Simulation summary

Q: What does rev-vdW-DF2 give for the reaction MoH2Cp2* + H* → MoH2(Cp)* + CpH* on Mo(111) (remark: the saddle is only one stage's, and another may be higher; the barrier may be far too high, as the path may not begin at the reactant's lowest pose; DFT didn't follow the whole path)?
A: The Mo-C bond length in the transition state (breaking bond) is 2.60 angstrom, the d(C–H) at the transition state for the incipient bond is 1.25 angstrom, the rigid-slab imaginary frequency at the first-order saddle point, given as a positive number is 292 cm⁻¹, the net adsorbate charge at the transition state from Bader analysis is -1.78 e and the ΔZPE‡ (forward) is -0.04 eV.